When Ta$_{2}$NbWC$_{4}$ (space group P3m1) is calculated with SCAN, the DOS within ~0.4 eV of E$_{F}$ is 0.241 states/eV per atom.

When Au$_\text{Ni}$ (next to 3 Al and 9 Ni) in Ni$_{3}$Al$_{4}$ (space group R-3m) (16.7% Au-doped) is calculated with PW91, the DOS within ~0.4 eV of E$_{F}$ is 0.535 states/eV per atom.

When Cu$_{2}$H (space group C2/m) is calculated with DFT-LDA, the DOS within ~0.4 eV of E$_{F}$ is 0.167 states/eV per atom.

When B substituting for N (site 2 of 2) in Hf5C2N3 (space group C2/m) (1 in 9) is calculated with DFT (PBE), the DOS within ~0.4 eV of E$_{F}$ is 0.242 states/eV per atom.

When neutral V$_\text{Ir}$ in TiIrSi$_{2}$ (space group P2$_{1}$/m) (32-site supercell) is calculated with DFT (PBEsol), the DOS within ~0.4 eV of E$_{F}$ is 0.514 states/eV per atom.

When neutral Ta$_\text{i}$ in Hf$_{3}$TaSe$_{7}$Te (space group P3m1) (36-site supercell) is calculated with rVV10, the DOS within ~0.4 eV of E$_{F}$ is 0.419 states/eV per atom.

We ran r2SCAN meta-GGA on a neutral Si vacancy (site 6 of 9) in Si9C (space group R3m) (40-atom cell) and found that its DOS within ~0.4 eV of E$_{F}$ is 0.135 states/eV per atom.

We ran DFT (PBE) on Ga$_\text{Si}$ in C54 TiSi$_{2}$ (space group Fddd) (6.25% Ga-doped) and found that its DOS within ~0.4 eV of E$_{F}$ is 0.404 states/eV per atom.